Calculations on Hf2CdMgO6 (R3) with HSE06@PBE yield a calculated band gap Eg of 5.04 eV.
Calculations on Cd2STe (P-4m2) with GW (G0W0 from LDA) yield a calculated band gap Eg of 1.16 eV.
Calculations on Re2YSiC (Cmcm) (+1% [001] uniaxial strain) with PBEsol yield a calculated band gap Eg of 0.00 eV.
Calculations on an ultrathin sheet of WS2 (tungsten disulfide) with r2SCAN yield a calculated band gap Eg of 1.89 eV.